Computed values

| compound | symmetry | system | theory | remark | E_form at the VBM (q = +4) [eV] | E_form at the VBM (q = +3) [eV] | E_form at the VBM (q = +1) [eV] | E_form at the VBM (q = 0) [eV] |
|---|---|---|---|---|---|---|---|---|
| CdN8Na4U3 | R-3m, rhombohedral | U_Cd defect, μ_i fixed by the host's decomposition phases | r²SCAN with HSE06 band edges | Its formation energy is below zero at every Fermi level, so either the crystal takes up this defect in bulk, or a competing phase that would limit it isn't listed | -4.51 | -3.96 | -1.81 | -0.68 |